Simulation summary

monoclinic ZrO2 [P21/c], Ca on Zr's site next to Ta on Zr's site, charge 0, spin 1/2, about C1 symmetry, nucleus: Ta with 7 O at 1.85 to 2.27 Å, part of the defect, 4.4 Å from the atom with the most spin | DD-PBE0 on HSE06 geometries (remark: transition-metal guests' couplings missed their lab check; this charge is never the stable one; the PAW potential made test molecules' isotropic parts too large; the isotropic part lacks core polarization) | Fermi contact term of the ¹⁸¹Ta hyperfine coupling: -0.03 MHz
monoclinic HfO2, Ta_Hf-N_i, charge +1, spin 1/2, about C1 symmetry, nucleus: Ta with 7 O at 2.00 to 2.27 Å and 1 N at 2.10 Å, part of the defect, 2.1 Å from the atom with the most spin | PBEsol on HSE06 geometries (remark: transition-metal guests' couplings missed their lab check; this charge is never the stable one; the PAW potential made test molecules' isotropic parts too large; the isotropic part lacks core polarization) | Fermi contact term of the ¹⁸¹Ta hyperfine coupling: -33.7 MHz